Computed values

| crystal | symmetry | functional | result |
|---|---|---|---|
| Mn2P10Si2V | C2/c | PBE | maximum local spin moment 0.890 μ_B |
| KAg2PS4 | I-42m | PBEsol+D3 | electron effective mass m* 0.22 m0 |